Computed values

crystal & symmetry & system & theory & remark & result \\
\hline
zinc-blende GaP & F4̄3m & Re_Ga defect, net spin 1 μB at charge +1 and 0 μB at charge 0 & r2SCAN & this method missed its lab check & E(0/+) - E_VBM 0.18 eV; E_CBM - E(0/+) 1.67 eV \\
monoclinic ZrO₂ & - & Ni_Zr defect, net spin 2 μB at charge +2 and 1 μB at charge +1, in a metastable form at charge +2 & HISS & the same atoms are lower as another defect; the host itself traps this carrier about as well; this method missed its lab check & E(+/2+) - E_VBM 0.78 eV; E_CBM - E(+/2+) 5.36 eV \\
ordered Mg₀.₂₅Zn₀.₇₅Se & P4̄3m & I_Se defect, an ordered alloy & HSE06 + a hydrogenic model with r2SCAN's band mass & the host's gap may be too narrow; this method missed its lab check & E(0/+) - E_VBM 2.61 eV; E_CBM - E(0/+) 0.03 eV \\
wurtzite AlN & P63mc & S on N's site next to S on N's site, in its lowest form at each charge & DD-r2SCAN & the pair may not be bound; its two charges lie on unlike sites or axes; not checked against measurements & E(0/+) - E_VBM 5.76 eV; pressure derivative of the (+1/0) level position above the valence-band maximum 10 meV/GPa; pressure coefficient of the (+1/0) transition level relative to the conduction band, as depth below the CBM 34 meV/GPa \\
Mg on S's site in free-standing monolayer 2H-WS2 & - & - & HSE06 & such values missed their lab check & E(-/0) - E_VBM 2.00 eV; E_CBM - E(-/0) 0.36 eV; position of the 0/-1 defect transition level relative to E_vac -4.12 eV \\
sapphire (Al₂O₃) & - & Niᵢ defect, net spin 1 μB at charge -1 and 0 μB at charge -2 & HISS & one charge is never the lowest (negative U); this method missed its lab check & E(2-/-) - E_VBM 7.51 eV; E_CBM - E(2-/-) 1.93 eV \\
Al7BN8 & Cm & interstitial Cl, an ordered alloy & DD-RSH-CAM & a lower state may be missing; the carriers may be the host's own; a charge may not be stable; this method missed its lab check & E(3-/-) - E_VBM 5.53 eV; E_CBM - E(3-/-) 0.36 eV \\
wurtzite GaN & P63mc & Fe on Ga's site next to interstitial Be, in its lowest form at each charge & r2SCAN & not checked against measurements & E(+/2+) - E_VBM 0.86 eV; pressure derivative of the (+2/+1) level position above the valence-band maximum -7 meV/GPa; pressure coefficient of the (+2/+1) transition level relative to the conduction band, as depth below the CBM 43 meV/GPa \\
ordered Ga₀.₈₇₅Al₀.₁₂₅As & F4̄3m & Naᵢ defect, an ordered alloy & r2SCAN with HSE06 band edges + a hydrogenic model with r2SCAN's band mass & a lower state may be missing; spin-orbit coupling matters here, and is left out & E(0/+) - E_VBM 1.48 eV; E_CBM - E(0/+) 0.01 eV \\
β-Si3N4 & P63/m & C on Si's site next to C on Si's site, net spin 0 μB at charge 0 and 1 μB at charge -1, in a metastable form at charge 0 & r2SCAN & one charge is never the lowest (negative U); the pair isn't bound at some charges; this method missed its lab check & E(-/0) - E_VBM 2.31 eV; E_CBM - E(-/0) 2.68 eV \\
MgO & Fm3̄m & Re_Mg defect, net spin 1 μB at charge +4 and 2 μB at charge +3 & r2SCAN & an unsure charge correction; one charge would lose its carrier to a band; this method missed its lab check & E(3+/4+) - E_VBM -0.27 eV; E_CBM - E(3+/4+) 5.96 eV \\
ordered Ga₀.₁₂₅Al₀.₈₇₅N & Cm & Pd_Ga defect, an ordered alloy & r2SCAN with HSE06 band edges & less sure for a partly filled d or f shell; the host's gap may be too narrow & E(2-/-) - E_VBM 3.71 eV; E_CBM - E(2-/-) 1.52 eV \\